DFT results

## gaseous Bi(vinyl)⁻, doublet, anion of: vinylbismuth
ωB97X-D3(BJ) results
bismuth–carbon distance (centre to ligand): 2.231 Å